DFT results

Calculations on the reaction [C6H6N]* + RuCpEt(CO)2 → Et* + [C6H6N]Ru(C5H5)(CO)2 (RuCpEt(CO)2 = dicarbonyl(cyclopentadienyl)(ethyl)ruthenium) at a full inhibitor layer of aniline (bound by aniline → C6H6N* + ½ H2; 4.5 per nm²) on bare TiN(100) (1.78 nm² cell, gas at 10 Pa) with transition-state theory on rev-vdW-DF2//r²SCAN+rVV10 (remark: not checked against measurements; from a constrained structure, not a true saddle; with estimated vibrations) yield a log10 of the rate constant of the reaction from the adsorbed state in s⁻¹ (250 °C) of -49.3.